tetragonal CaLaCeZn [I4/mmm, No. 139]; HSE06 (remark: doubtful: it relaxed to a cell whose proportions differ from the given one's by over 8%); volume: 34.0 Å³ per atom
tetragonal PbGe7 [P-4m2, No. 115]; optB86b-vdW; minimum optical phonon frequency ω_min at the Γ point (imaginary modes negative): 29.05 cm⁻¹